Simulation summary

Crystal, Symmetry, Case, Method, Remark, Mean Fermi velocity [×10⁵ m/s]
Ca3Ag2Al7, R-3m, r2SCAN structure, LAK, -, 7.49
BaTl4, C2/m, "r2SCAN structure, axes b < c < a", DFT-HSE06, -, 6.66
LaRh₃, No. 166, r2SCAN structure, DFT-HSE06, -, 4.55
LuRuB₂, No. 62, "r2SCAN structure, axes b < a < c", LAK, -, 2.09
Ru₃Sn₇, No. 229, r2SCAN structure, LAK, -, 4.15
La₁₀Si₈O₃, No. 191, r2SCAN structure, DFT-r2SCAN, -, 2.90
YNiGa₂, No. 63, "r2SCAN structure, axes a < c < b", DFT-HSE06, -, 6.67
LiCa2Ge3, Pnnm, "r2SCAN structure, axes c < a < b", DFT-r2SCAN, -, 6.11
Nd2CuO4-type La₂PdO₄, -, r2SCAN structure, r2SCAN+SOC, "it has a gap, or nearly one, in some functional, so may be no metal", 4.19
Pt₅AlP, No. 123, r2SCAN structure, r2SCAN+SOC, -, 7.21
Li₂PdSb, No. 216, r2SCAN structure, DFT-PBEsol, -, 8.36
PdAl₂, No. 225, r2SCAN structure, DFT-r2SCAN, -, 11.7
Li2MgTl, Fm-3m, r2SCAN structure, DFT-PBEsol, -, 10.2
YCd3, Cmcm, "r2SCAN structure, axes c < a < b", DFT-HSE06, -, 7.85
ZrOs2, P63/mmc, r2SCAN structure, DFT-PBEsol, -, 2.85
BaAs₃, No. 12, "r2SCAN structure, axes c < b < a", DFT-r2SCAN, "without dispersion, so weakly bound layers or chains may lie too far apart; its Fermi surface is small, so slight doping could change this greatly; it has a gap, or nearly one, in some functional, so may be no metal", 3.19
rocksalt lanthanum monotelluride, -, r2SCAN structure, r2SCAN+SOC, "without dispersion, so weakly bound layers or chains may lie too far apart", 7.13
Mo₃Te₄, No. 148, r2SCAN structure, r2SCAN+SOC, "its Fermi surface is small, so slight doping could change this greatly", 1.72
Ca₃Ni₇B₂, No. 166, r2SCAN structure, LAK, -, 3.69
HfMoGe, No. 62, "r2SCAN structure, axes b < a < c", DFT-HSE06, -, 5.18
cherepanovite (rhodium monoarsenide), -, "r2SCAN structure, axes b < a < c", r2SCAN+SOC, -, 3.98
CaRh₆As₄, No. 187, r2SCAN structure, DFT-HSE06, -, 4.36
Sr₂PbGe₂, No. 65, "r2SCAN structure, axes a < c < b", DFT-PBEsol, -, 7.42
SrAg₂Si₂, No. 139, r2SCAN structure, DFT-PBEsol, -, 8.74